First-principles data

[r2SCAN meta-GGA] InP [F-43m, no. 216], mode I cleavage on (100), complementary P- and In-terminated surfaces, initial interplanar distance 1.48 Å at the cleavage plane (remark: may depend on the slab's thickness): rigid separation energy (rigidly separated, far apart) = 3.592 J/m²
[r2SCAN meta-GGA] Ir [Fm-3m, no. 225], (111) cleavage through a layer of substitutional Pd on Ir sites, 1 Pd per 4 primitive in-plane unit cells (planar density 3.91 × 10¹⁴ cm⁻²), electrically neutral cell, fracture plane between layers initially 2.22 Å apart: rigid separation energy (at a rigid opening of 0.25 Å) = 0.513 J/m², rigid separation energy (at a rigid opening of 0.45 Å) = 1.261 J/m², rigid separation energy (at a rigid opening of 0.65 Å) = 2.018 J/m², rigid separation energy (at a rigid opening of 0.9 Å) = 2.825 J/m², rigid separation energy (at a rigid opening of 1.4 Å) = 3.873 J/m², rigid separation energy (at a rigid opening of 2.2 Å) = 4.545 J/m²
[GGA-PBEsol] Co [P6_3/mmc, no. 194], (0001) cleavage through a layer of substitutional Cr on Co sites, 1 Cr per 4 primitive in-plane unit cells (planar density 4.78 × 10¹⁴ cm⁻²), electrically neutral cell, fracture plane between layers initially 1.98 Å apart: rigid separation energy (at a rigid opening of 2.2 Å) = 4.923 J/m², rigid separation energy (rigidly separated, far apart) = 5.318 J/m²
[r2SCAN meta-GGA] Au [Fm-3m], cleavage on the (110) plane, cut between atomic planes 1.46 Å apart: rigid separation energy (at a rigid opening of 0.15 Å) = 0.063 J/m², rigid separation energy (at a rigid opening of 0.3 Å) = 0.210 J/m², rigid separation energy (at a rigid opening of 0.45 Å) = 0.398 J/m², rigid separation energy (at a rigid opening of 0.6 Å) = 0.602 J/m², rigid separation energy (at a rigid opening of 0.8 Å) = 0.873 J/m², rigid separation energy (at a rigid opening of 1.05 Å) = 1.186 J/m²
[r2SCAN meta-GGA] Mo [Im-3m], cleavage through a sheet of Sc on Mo sites in the (100) plane, 2.52 Sc per nm² or 1 per 4 primitive cells of the plane, neutral cell, cut between atomic planes 1.58 Å apart (remark: r2SCAN probably overstates the clean faces' magnetism): rigid separation energy (at a rigid opening of 0.25 Å) = 0.436 J/m², rigid separation energy (at a rigid opening of 0.45 Å) = 1.118 J/m², rigid separation energy (at a rigid opening of 0.65 Å) = 1.899 J/m², rigid separation energy (at a rigid opening of 0.9 Å) = 2.851 J/m², rigid separation energy (at a rigid opening of 1.4 Å) = 4.364 J/m², rigid separation energy (at a rigid opening of 2.2 Å) = 5.768 J/m²
[r2SCAN meta-GGA] Cu [Fm-3m, no. 225], brittle cleavage on a (100) plane containing an interstitial oxygen layer, 1 O per 4 primitive in-plane unit cells (planar density 3.92 × 10¹⁴ cm⁻²), electrically neutral cell, fracture plane between layers initially 1.79 Å apart: rigid separation energy (at a rigid opening of 0.25 Å) = 0.211 J/m², rigid separation energy (at a rigid opening of 0.45 Å) = 0.531 J/m², rigid separation energy (at a rigid opening of 0.5 Å) = 0.616 J/m², rigid separation energy (at a rigid opening of 0.65 Å) = 0.869 J/m², rigid separation energy (at a rigid opening of 0.9 Å) = 1.252 J/m², rigid separation energy (at a rigid opening of 1.4 Å) = 1.800 J/m²
[r2SCAN meta-GGA] VSi2 [P6222], cleavage on the (10-11) plane, C40 structure, a corrugated cut whose sides interlock by 0.03 Å, with Si outermost on both sides (remark: r2SCAN probably overstates the clean faces' magnetism; this cut was chosen for its relaxed work, and a flat one may break fewer bonds): rigid separation energy (at a rigid opening of 1.4 Å) = 3.826 J/m², rigid separation energy (at a rigid opening of 1.9 Å) = 4.379 J/m², rigid separation energy (at a rigid opening of 2.6 Å) = 4.662 J/m², rigid separation energy (at a rigid opening of 3.6 Å) = 4.855 J/m², rigid separation energy (rigidly separated, far apart) = 4.947 J/m²
[r2SCAN meta-GGA] TiB2 [P6/mmm], cleavage on the (11-20) plane, AlB2-type structure, cut between atomic planes 1.51 Å apart, with Ti and B outermost on both sides: rigid separation energy (at a rigid opening of 1.05 Å) = 5.781 J/m², rigid separation energy (at a rigid opening of 1.4 Å) = 6.966 J/m², rigid separation energy (at a rigid opening of 1.9 Å) = 7.731 J/m², rigid separation energy (at a rigid opening of 2.6 Å) = 8.219 J/m², rigid separation energy (at a rigid opening of 3.6 Å) = 8.457 J/m², rigid separation energy (rigidly separated, far apart) = 8.523 J/m²